## ZnTe, doped with 10^17.9 cm⁻³ P, grown at 750 °C with anion share 0.55
HSE (33% exact exchange) defect and phase energies in mass action results
solute supersaturation Δμ: -0.284 eV

## Ba2PdH in P4/mmm, (001) surface
r2SCAN results
surface energy: 0.36 J/m2

## Th3Ni3Sb4 in I-43d, No. 220, (110) face, spin polarization neglected
r2SCAN+rVV10 results
surface energy: 1.62 J/m2

## SiO2: α-quartz with 1 N and 1 O added, structure a632a4
PBEsol results
energy change from the start: 0.29 eV